formula	symmetry	system	theory	remark	result
Fe13Co3	P4/mmm	+3% biaxial strain in the (001) plane	EAM (force field)	-	strain energy per atom 11.80 meV atom⁻¹; mean in-plane stress σ_∥ (positive = tensile) 5.486 GPa
layered perovskite Sr2RuO4	-	-1% uniaxial deformation along [100]	PET-OMat-S (machine-learned potential)	-	strain energy per atom 0.749 meV atom⁻¹; uniaxial stress σ (positive in tension) -1.682 GPa
MgGeN2	P3m1	-1.5% uniaxial strain along [0001]	TPSS	-	strain energy per atom 3.225 meV atom⁻¹; uniaxial stress σ (positive in tension) -3.707 GPa
AuAg2Sn3	Fmm2	-1% uniaxial deformation along [100]	PET-OMAD-S (machine-learned potential)	-	strain energy per atom 0.351 meV atom⁻¹; uniaxial stress σ (positive in tension) -0.520 GPa
ordered PtNiGe0.5Si1.5	Pm	under biaxial strain of +1.6% in the (001) plane, other dimensions fixed	PET-OMat-S (machine-learned potential)	-	strain energy per atom 7.916 meV atom⁻¹; mean in-plane stress σ_∥ (positive = tensile) 5.375 GPa
InGaAlP3	P3m1	applied [0001]–[11-20] shear of +3%	PET-OMAD-S (machine-learned potential)	-	strain energy per atom 1.925 meV atom⁻¹; shear stress 0.945 GPa
Bi2FeAlO6	R3	uniaxially strained by -1.5% along [0001], zero transverse strain	MACE-MPA-0 (machine-learned potential)	not the ground state	strain energy per atom 1.454 meV atom⁻¹; uniaxial stress σ (positive in tension) -2.510 GPa
ordered MgS0.5Se0.5	P-4m2	+0.8% uniaxial deformation along [001]	SevenNet-l3i5 (machine-learned potential)	-	strain energy per atom 0.144 meV atom⁻¹; uniaxial stress σ (positive in tension) 0.234 GPa